Calculated properties

## wurtzite aluminum nitride, (Ti_Al–S_N) defect complex, charge 0, spin 1, about C3v symmetry, nucleus: N with 3 Al at 1.84 to 1.86 Å and 1 Ti at 2.04 Å, 2.04 Å from the atom with the most spin, mean of 3 alike
DFT-HSE06 results
principal ¹⁴N hyperfine value (smallest in size): -0.11 MHz
principal ¹⁴N hyperfine value (middle in size): -2.34 MHz
principal ¹⁴N hyperfine value (largest in size): -2.95 MHz
core-polarization part of the isotropic ¹⁴N hyperfine coupling: -0.11 MHz

## wurtzite gallium nitride, (Fᵢ–Cd_Ga) defect complex, charge -1, spin 1/2, about C1 symmetry, nucleus: N with 4 Ga at 1.94 to 1.96 Å, 2.78 Å from the atom with the most spin
DFT-HSE06 results
principal ¹⁴N hyperfine value (smallest in size): 6.66 MHz
principal ¹⁴N hyperfine value (middle in size): 6.67 MHz
principal ¹⁴N hyperfine value (largest in size): 20.4 MHz
core-polarization part of the isotropic ¹⁴N hyperfine coupling: -4.51 MHz

## BN in F-43m, S on N's site next to a vacancy of B, charge +1, spin 1/2, about Cs symmetry, nucleus: N with 3 B at 1.53 to 1.55 Å, with the most spin, mean of 2 alike
DFT-HSE06 results
remark: may be spin-contaminated
principal ¹⁴N hyperfine value (smallest in size): 13.0 MHz
principal ¹⁴N hyperfine value (middle in size): 14.7 MHz
principal ¹⁴N hyperfine value (largest in size): 113 MHz
core-polarization part of the isotropic ¹⁴N hyperfine coupling: -32.9 MHz